Simulation summary

formula & system & theory & formed Sn-Ge bond length in the final state (FS) [angstrom] & formed Cl-Ge bond length in the final state (FS) [angstrom] \\
\hline
clean Ge(001)-2×1 & reaction SnCl4(g) → SnCl3* + Cl* (dissociative adsorption; the two halves go to neighbouring atoms of two dimers in one row) at whichever two nearby dimer atoms give the lowest path (bare Ge and bare Ge), 2.56 nm² cell & r2SCAN+rVV10 & 2.67 & 2.21 \\